[ωB97M-V/SMD//B3LYP-D4] the aqueous oxidation of the Si-H bond of Si(SiH3)3-H (a cluster model of silicon) by peracetic acid, 3 further explicit waters, etchant at 1 mol/L, one-step oxidation (remark: this method missed its lab check): gas-phase electronic part of the Gibbs energy barrier at 25 °C = 116.8 kJ/mol, continuum solvation part of the Gibbs energy barrier at 25 °C = -23.4 kJ/mol, zero-point part of the Gibbs energy barrier at 25 °C = -3.3 kJ/mol, thermal enthalpy part of the Gibbs energy barrier at 25 °C = 1.1 kJ/mol, entropic (-TΔS) part of the Gibbs energy barrier at 25 °C = 52.6 kJ/mol
[rev-vdW-DF2] SiCl4 adsorbed on Ru/Si-terminated CsCl-type RuSi(110) precovered with 16.5 Ru per nm², 0.97 nm² cell (remark: this method missed its lab check on clean surfaces; the program warned about an electronic state; it binds differently on the clean surface): change in adsorption energy from the clean surface (positive if weaker) = -0.28 eV